First-principles data

formula & system & functional & remark & quadrupole coupling C_Q of ¹⁷O [MHz] \\
\hline
amorphous InGaZnO4 with a low mass density of 5.53 g cm⁻³ & O atom (bonded to 1 In, 1 Ga and 2 Zn; 3.66 Å from the defect) at interstitial H (charge -1; as H on metal; nearest metals Zn at 1.8 Å, In at 1.9 Å, Zn at 2.5 Å, Ga at 2.8 Å and In at 3.1 Å) & HSE06 on r²SCAN geometries & such values missed their lab check; a learned potential made the glass; usually not the lowest form at this charge & 3.76 \\